Within HSE06, an ultrathin sheet of As5P (+3% biaxial strain in its plane) (remark: doubtful) is found to have an electron affinity of 3.77 eV.
A sheet of GaB3N2P2 (+1% uniaxial strain in its plane, at right angles to a shortest lattice vector) was studied in vdW-DF3-opt2 (remark: doubtful), where its electron affinity equals 3.72 eV.